Q: What does DFT (r2SCAN) give for a substitutional W impurity at the Zr site (WZr) in tetragonal ZrAl3 (25% W-doped)?
A: The density of states within about 0.4 eV of the Fermi level is 0.324 states/eV per atom.

Task: estimate the DFT (PBE) result for Co4IrPtNi2Si8 (Cm).
Answer: density of states within about 0.4 eV of the Fermi level 0.310 states/eV per atom and energy of mixing from Co2PtNiSi4 and Co2IrNiSi4 in the Pm structure -1.089 meV/atom

Task: estimate the r²SCAN+rVV10 result for an ultrathin sheet of HfVS4.
Answer: density of states within about 0.4 eV of the Fermi level 0.362 states/eV per atom, spin polarisation near the Fermi level 92.62 % and largest spin moment on one atom 1.210 μB

Q: What does DFT (r2SCAN) give for Na2ZnHgH6 (Fm-3m)?
A: The density of states within about 0.4 eV of the Fermi level is 0.093 states/eV per atom.

Q: What does DFT (PBEsol) give for a neutral Nb vacancy (VNb) in NbGe2 (P3212) (27-atom host supercell)?
A: The density of states within about 0.4 eV of the Fermi level is 0.366 states/eV per atom.

Task: estimate the DFT (PBE) result for a substitutional Pd impurity at the Ni site (PdNi) (site 2 of 2) in IrPtNi2Si4 (Pm) (ε_biaxial = -1%, strain plane (100) in the ordered-cell basis, Pd doping level 12.5%).
Answer: density of states within about 0.4 eV of the Fermi level 0.260 states/eV per atom

Task: estimate the DFT (PBEsol) result for HfRe2 (P63/mmc).
Answer: density of states within about 0.4 eV of the Fermi level 0.853 states/eV per atom

Task: estimate the DFT (PBEsol) result for FeRu3Zn2Ge2 (I4mm).
Answer: density of states within about 0.4 eV of the Fermi level 0.807 states/eV per atom, spin polarisation near the Fermi level -47.16 % and largest spin moment on one atom 2.058 μB

Q: What does DFT (PBE) give for HfSnS4 (P-421m)?
A: The density of states within about 0.4 eV of the Fermi level is 0.226 states/eV per atom.

Task: estimate the DFT (PBE) result for neutral antisite Mn on the Te sublattice (MnTe) (next to 3 Mn and 3 Zn) in Mn2ZnTe3 (P-3m1) (24-atom host supercell).
Answer: density of states within about 0.4 eV of the Fermi level 0.567 states/eV per atom, spin polarisation near the Fermi level -11.41 %, net spin moment of the cell 33.9 μB and largest spin moment on one atom 3.977 μB

Task: estimate the DFT (r2SCAN) result for Sb substituting for Sn in SnGe3 (P3m1) (11.1% Sb) (remark: doubtful).
Answer: density of states within about 0.4 eV of the Fermi level 0.132 states/eV per atom

Task: estimate the WC result for a substitutional Cl impurity at the B site (ClB) in MgBC (P-6m2) (25% Cl-doped) (remark: doubtful: the average over energy may be far from the value at the Fermi level itself, and can even change the other way).
Answer: density of states within about 0.4 eV of the Fermi level 0.006 states/eV per atom